| Compound | Symmetry | System | Functional | Remark | Work function [eV] |
|---|---|---|---|---|---|
| Ti2TaMo2 (0001) surface | R-3m | 9.2 Å film | HSE06 hybrid DFT | - | 3.5 |
| BaAuSn | - | thin film exposing the (100) face, about 10 Å thick (on the ordered crystal's own axes), with Pb for the outermost Sn | r2SCAN meta-GGA | - | 3.1 |
| Fe5Co (11-20) surface | P-3m1 | 7.9 Å film | HSE06 hybrid DFT | - | 4.9 |
| HfTaSi (100) surface | P4/nmm | 7.6 Å film | HISS | - | 4.3 |
| ZrAgAl (11-20) surface | P63/mmc | 9.1 Å film | rev-vdW-DF2 | - | 4.6 |
| BaPt2In | P63/mmc | (10-10) surface, 12.0 Å film | optB88-vdW | - | 3.3 |
| NbCu2Zn3 (110) surface | P4/mmm | 6.0 Å film | GGA-PBEsol | - | 4.5 |
| Cs2BiF6 (111) surface | Fm-3m | 21.5 Å film | HSE06 hybrid DFT | - | 5.8 |
| Pd3Cu | P63/mmc | (0001) surface, 4.4 Å film | HSE06 hybrid DFT | - | 5.0 |
| NiSb2 (001) surface | Pa-3 | 12.4 Å film | r2SCAN meta-GGA | - | 4.0 |
| Hf4InC2As (11-20) surface | P-6m2 | 6.7 Å film | r2SCAN meta-GGA | - | 3.6 |
| MgSc2Hf (10-10) surface | R-3m | 9.2 Å film | GGA-PBEsol | - | 3.5 |
| Hf5C4N | C2/m | (110) surface, 12.3 Å film | GAM | - | 3.6 |
| Ga4NAs2Sb (100) surface | I-42m | 13.8 Å film | DFT-LDA | - | 4.9 |
| BaLaAu4 (11-20) surface | P6/mmm | 4.8 Å film | HISS | - | 3.9 |
| Pt2CuIn4 (11-20) surface | R-3m | 10.7 Å film | r2SCAN+SOC | - | 4.4 |
| Ta3TiC4 | - | thin film exposing the (11-20) face, about 8 Å thick ({110} on the underlying cubic axes) | GGA-PBEsol | - | 4.0 |
| Hf3Co2Zn3 (10-10) surface | P-62m | 11.6 Å film | GGA-PBEsol | - | 3.9 |
| TaWS3Te | - | nanosheet | GGA-PBEsol | doubtful | 5.6 |
| SrMg3La2 (110) surface | P4/mmm | 11.3 Å film | GGA-PBEsol | - | 3.1 |
| LiScAuAl (110) surface | F-43m | 6.8 Å film | WC | - | 3.1 |
| WTaAs3 (001) surface | C2/m | 8.0 Å film | vdW-DF3-opt1 | - | 4.8 |
| Nb3Cr (110) surface | Fm-3m | 9.0 Å film | r2SCAN+SOC | - | 4.5 |
| MgLaCu (10-10) surface | P-62m | 19.8 Å film | r2SCAN meta-GGA | - | 2.8 |